Formula & Case & Functional & Remark & Energy of the final state relative to the neutral passivated site alone and an electron at the conduction edge of In0.5Ga0.5As [eV] \\
\hline
an As dangling bond (backed by one As, one Ga and one In) near the interface of Al2O3 on As-terminated In0.5Ga0.5As(001) & 1.3 Å into the In0.5Ga0.5As from interface 1, the upper As-terminated (001) face of In0.5Ga0.5As against Al2O3, total charge -1, reaction: As-H → bare As + H in a nearby bond & DFT-r2SCAN & one path at one site in one model; the bonds that change differ from those named; an end point may not be fully relaxed; may include a change elsewhere in the stack; the path dips below its end; not checked against measurements & 0.81 \\